Formula, Space group, System, Method, Remark, Result
Hf2ZrC3(10-10) surface, P-3m1, 11.3 Å thick layer, MACE-MPA-0 (machine-learned potential), -, surface energy σ 3.6 J/m²
orthorhombic PtSi, Pnma, "Ga substituting for Si, 12.5% Ga", PBEsol, -, density of states N(E) averaged over approximately EF ± 0.4 eV 0.220 states/eV per atom
ordered Ba0.5Sr0.5F2, P4/mmm, -, PBEsol, -, ω_max(Γ) of the simulation cell 342.2 1/cm; ΔE_mix vs. Fm-3m BaF2 and Fm-3m SrF2 13.41 meV per atom
YNiSi3(100) surface, Cmmm, 3.9 Å thick layer, r2SCAN, doubtful: it includes the strain energy of another functional's geometry, surface energy σ 1.6 J/m²